{"formula": "sudburyite (PdSb)", "sg": "P6₃/mmc, No. 194", "xc": "DFT (LDA)", "density of states within about 0.2 eV of the Fermi energy [states/eV per atom]": 0.438, "avg. Fermi velocity v_F [10⁵ m/s]": 8.264}
{"formula": "LaIn₃", "sg": "Pm3̄m, No. 221", "xc": "DFT-PBE", "density of states within about 0.2 eV of the Fermi energy [states/eV per atom]": 0.509}